Computed values

r2SCAN+rVV10 predicts that K₃La₃CeSe₈ (R3̄m) has an E(VB) − E(VB−1) of 0.00 eV.

DFT-r2SCAN gives Cs3YF6 (I4/mmm) an E(VB) − E(VB−1) of 0.00 eV.

r2SCAN+rVV10 predicts that Ba₂SrS₃ (Immm) has an E(VB) − E(VB−1) of 0.00 eV.

r2SCAN+rVV10 predicts that Cs₂PdI₂Br₂ (Pmm2) has an E(VB) − E(VB−1) of 0.00 eV.

DFT-r2SCAN predicts that CuScSe2 (C2/m) has an E(VB) − E(VB−1) of 0.00 eV.

r2SCAN+rVV10 gives C₆H₄Au₂Cl₆N₂S₂ (C2/c) an E(VB) − E(VB−1) of 0.00 eV.

r2SCAN+rVV10 gives CsTlAgCl₃ (P2₁/m) an E(VB) − E(VB−1) of 0.07 eV.

r2SCAN+rVV10 gives BaYAuTeSe₂ (Cmcm) an E(VB) − E(VB−1) of 0.10 eV.

DFT-r2SCAN predicts that CaTeO3 (P21/c) has an E(VB) − E(VB−1) of 0.00 eV.

DFT-r2SCAN gives AgPtSbS₃ (P2₁2₁2₁) an E(VB) − E(VB−1) of 0.05 eV.

DFT-r2SCAN gives Li3PdGa3O8 (R-3m) an E(VB) − E(VB−1) of 0.00 eV.

DFT-r2SCAN predicts that LiAg₂PO₄ (I4̄) has an E(VB) − E(VB−1) of 0.11 eV.

DFT-r2SCAN predicts that orthorhombic perovskite BaCeO₃ (Pnma) has an E(VB) − E(VB−1) of 0.00 eV.

r2SCAN+rVV10 predicts that C12H10Cl3NO3S (P21/m) has an E(VB) − E(VB−1) of 0.03 eV.

r2SCAN+rVV10 gives Cs2Ag2ZrTe4 (C222) an E(VB) − E(VB−1) of 0.48 eV.

r2SCAN+rVV10 predicts that ReO₃F (P2/c) has an E(VB) − E(VB−1) of 0.00 eV.